Crystal	Space group	Case	Theory	Remark	Energy relative to the C2 order [meV/atom]
monoclinic ordered Sn0.5Ge0.5Te	C2/m	C2/m order	PBEsol	-	1.498
monoclinic Cd2Sn2AsP3	Cm	-	r2SCAN+D3(BJ)	doubtful: it includes the strain energy of another functional's geometry	30.97
monoclinic ScInSi2O7	C2/c	-	revPBE	doubtful: it includes the strain energy of another functional's geometry	2.273
monoclinic ordered In0.5Ga0.5As	C2	P-4m2 order	PBEsol+D3(BJ)	doubtful: it includes the strain energy of another functional's geometry	6.963
monoclinic LuScTi2O7	C2/c	-	PBE	doubtful: it includes the strain energy of another functional's geometry	4.082
triclinic ordered Ta0.5Nb0.5P	P1	-	WC	doubtful: it includes the strain energy of another functional's geometry	-0.248
monoclinic Hf2ZrCN2	C2/m	Immm order	r2SCAN	doubtful: it includes the strain energy of another functional's geometry	1.719
TaNb3P4	Cc	Cc order with 50% unlike pairs	PBEsol	-	0.158